First-principles data

NbGe in No. 198 by r²SCAN → calculated band gap 0.00 eV
Li2HgHF6 in No. 12, (100) surface plane, 5.6 Å thick layer by HSE03+SOC → calculated band gap 0.00 eV
HfTi2SiO8 in No. 44, (100) surface plane, 9.6 Å thick layer by PBEsol → calculated band gap 1.30 eV
MoAl5 in R32 by PBEsol → calculated band gap 0.00 eV